Simulation summary

Calculations on LaAgIn₃ (I4mm) with PET-OMAD-S (machine-learned potential) yield a ΔEf of -0.4 eV atom⁻¹. With DFT-HSE06, we obtain for Ba₃PtPd₄Au₄ (C2/m) (1/1 superlattice) a ΔEf of -0.7 eV atom⁻¹. With DFT-HSE06, we obtain for ordered PbHgS₁.₅Se₀.₅ (R3m) a ΔEf of -0.3 eV atom⁻¹. With DFT-PBEsol, we obtain for Ca2LaScCu2Se6 (P-1) (2 + 2 superlattice) a ΔEf of -1.5 eV atom⁻¹. With DFT-PBEsol, we obtain for HgZnS2 (Cm) a ΔEf of -0.5 eV atom⁻¹. Calculations on Ta3Al (Cmcm) with rSCAN yield a ΔEf of -0.2 eV atom⁻¹. Measurements on Ta3Al (phase not stated) find a formation enthalpy of -37.2 kJ/mol, or -0.0964 eV/atom (298 K, Knudsen effusion mass spectrometry). Calculations on CaMgSbH (P6̄m2) with DFT-r2SCAN yield a ΔEf of -0.7 eV atom⁻¹. Calculations on SnSe₂ (I4̄2d) with DFT-r2SCAN yield a ΔEf of -0.4 eV atom⁻¹. When SnSe2 (P-3m1) is measured, the formation enthalpy is -124.7 kJ/mol (298 K). With DFT-PBEsol, we obtain for Ti2Ru3BiSb (R3m) (2 + 2 superlattice) a ΔEf of -0.4 eV atom⁻¹. Calculations on ordered SrCuAl₀.₅Ga₀.₅N (P2₁/m) (2/2 superlattice) with DFT-r2SCAN yield a ΔEf of -0.6 eV atom⁻¹. Calculations on Ca₆Sn₂O (P3̄m1) with SOGGA yield a ΔEf of -1.1 eV atom⁻¹. With mBEEF, we obtain for Cr₂C (I4/mcm) (remark: doubtful: it includes the strain energy of another functional's geometry) a ΔEf of 0.3 eV atom⁻¹.